First-principles data

| Formula | Symmetry | System | Method | Remark | Result |
|---|---|---|---|---|---|
| Ag6Te2Se | C2/m | holes | r2SCAN with spin–orbit coupling | The undoped crystal's own electrons and holes change the coefficient by 10 μV/K or more up to 10¹⁹ per cm³ at 300 K, up to 10²⁰ at 600 K and up to 10²⁰ at 900 K, and the second set's often at heavier doping and lower temperature too. Those values, of which some even have their sign reversed, hang on the gap, and on giving electrons and holes the same relaxation time. r2SCAN usually makes a gap too narrow. HSE06 gives these bands a gap of 0.07 eV | Seebeck coefficient (1e+18 cm⁻³ doping, 300 K) -13 μV/K; Seebeck coefficient (1e+19 cm⁻³ doping, 300 K) 205 μV/K; Seebeck coefficient (1e+20 cm⁻³ doping, 300 K) 110 μV/K; Seebeck coefficient (1e+21 cm⁻³ doping, 300 K) 36 μV/K |
| filled skutterudite Fe4YP12 | - | - | r²SCAN | - | average volume per atom 13.7 Å3/atom |
| Cr3Al2CoS8 | R3m, rhombohedral | - | r²SCAN | - | one-dimensional r.m.s. amplitude of vibration of cobalt atoms at 298 K 0.087 angstrom; one-dimensional r.m.s. amplitude of vibration of aluminum atoms at 298 K 0.081 angstrom; one-dimensional r.m.s. amplitude of vibration of chromium atoms at 298 K 0.074 angstrom; one-dimensional r.m.s. amplitude of vibration of sulfur atoms at 298 K 0.078 angstrom |
| SmSr2SbO6 | P21/c, monoclinic | - | r²SCAN | without LO-TO splitting | highest phonon wavenumber at q = 0 (without LO–TO splitting) 729 cm^-1 |
| Bi2Ca | Cmcm, orthorhombic | electrons as charge carriers | r2SCAN with spin–orbit coupling | The undoped crystal's own electrons and holes change the coefficient by 10 μV/K or more up to 10²¹ per cm³ at 300 K, up to 10²¹ at 600 K and up to 10²¹ at 900 K, and the second set's often at heavier doping and lower temperature too. Those values hang on the overlap, and on giving electrons and holes the same relaxation time. r2SCAN can close a real gap | Seebeck coefficient (1e+18 cm⁻³ doping, 900 K) -36 μV/K; Seebeck coefficient (1e+19 cm⁻³ doping, 900 K) -36 μV/K; Seebeck coefficient (1e+20 cm⁻³ doping, 900 K) -36 μV/K; Seebeck coefficient (1e+21 cm⁻³ doping, 900 K) -27 μV/K |
| double perovskite HoSr2SbO6 | - | - | r²SCAN | 4f levels left out | calculated band-gap energy 4.72 eV |
| X1-Lu2SiO5 | - | at 300 K | r²SCAN | - | median mean free path of heat-carrying phonons 47 nm; median heat-carrier speed 2.7 km/s; median τ of heat-carrying phonons 16 ps |
| CuTmAs2 | P4/nmm, tetragonal | - | r²SCAN | - | electrical resistivity at 300 K 25.0 micro-ohm cm |
| VCr2ZnO6 | P1, triclinic | - | r2SCAN+U and HSE06 | - | maximum longitudinal piezoelectric stress coefficient 1.58 C m⁻²; maximum longitudinal piezoelectric strain constant 7.3 pC/N; maximum shear piezoelectric coefficient d 12.2 pC/N; abs(d_h) 4.3 pC/N; max. longitudinal piezo voltage constant g 53.0 mV m/N; maximum k_t² 5.8 % |
| CrCaF6 | R-3, rhombohedral | - | r2SCAN+U | - | mean onsite force constant of the calcium atoms 135 N/m; mean onsite force constant of the chromium atoms 611 N/m; mean onsite force constant of the fluorine atoms 130 N/m |
| ZrMnSe3 | C2/m, monoclinic | - | r²SCAN | - | mean onsite force constant of the manganese atoms 53 N/m; mean onsite force constant of the zirconium atoms 123 N/m; mean onsite force constant of the selenium atoms 98 N/m |
| Bi4Se3S3 | Pmc21 | - | r2SCAN with spin–orbit coupling | The undoped crystal's own electrons and holes change the coefficient by 10 μV/K or more up to 10¹⁹ per cm³ at 900 K, and the second set's often at heavier doping and lower temperature too. Those values hang on the gap, and on giving electrons and holes the same relaxation time. r2SCAN usually makes a gap too narrow. HSE06 gives these bands a gap of 1.11 eV | a-axis electrical conductivity per relaxation time σ/τ of the undoped material at 600 K 0.0014 ×10¹⁸ per Ω m s; a-axis electrical conductivity per relaxation time σ/τ of the undoped material at 900 K 0.046 ×10¹⁸ per Ω m s; intrinsic b-axis conductivity per unit relaxation time (σ_b/τ) at T = 600 K 0.0011 ×10¹⁸ per Ω m s; intrinsic b-axis conductivity per unit relaxation time (σ_b/τ) at T = 900 K 0.029 ×10¹⁸ per Ω m s; intrinsic c-axis conductivity normalised by the relaxation time τ at 600 K 0.0011 ×10¹⁸ per Ω m s; intrinsic c-axis conductivity normalised by the relaxation time τ at 900 K 0.028 ×10¹⁸ per Ω m s |
| VP4 | C2/c, monoclinic | - | r²SCAN | - | α_V/3 at 300 K 7.9 ×10⁻⁶ K⁻¹; average linear thermal expansion coefficient between 300 and 1000 K 9.0 ×10⁻⁶ K⁻¹; direction-averaged linear thermal expansivity at 300 K from a full quasi-harmonic calculation 8.1 ×10⁻⁶ K⁻¹; mean Gruneisen coefficient γ(300 K) 0.88; isochoric temperature derivative of pressure at 300 K 1.8 MPa/K; ZPE-induced relative change in equilibrium volume 0.65 % of volume |
| ZnCdTe2 | I-42d, tetragonal | - | r2SCAN+rVV10 | - | one-dimensional r.m.s. amplitude of vibration of cadmium atoms at 298 K 0.142 angstrom; one-dimensional r.m.s. amplitude of vibration of zinc atoms at 298 K 0.132 angstrom; one-dimensional r.m.s. amplitude of vibration of tellurium atoms at 298 K 0.117 angstrom |
| Be2KB3O7 | C2/c, monoclinic | electrons as charge carriers | r2SCAN with spin–orbit coupling | - | (PF/τ)_max (300 K) 3.3 ×10¹⁰ W/(m K² s); (PF/τ)_max (600 K) 9.0 ×10¹⁰ W/(m K² s); (PF/τ)_max (900 K) 16 ×10¹⁰ W/(m K² s) |
| Al3GaN4 | Pm, monoclinic | holes | HSE06 with spin–orbit coupling | - | Seebeck coefficient (1e+18 cm⁻³ doping, 600 K) 742 μV/K; Seebeck coefficient (1e+19 cm⁻³ doping, 600 K) 544 μV/K; Seebeck coefficient (1e+20 cm⁻³ doping, 600 K) 348 μV/K; Seebeck coefficient (1e+21 cm⁻³ doping, 600 K) 171 μV/K |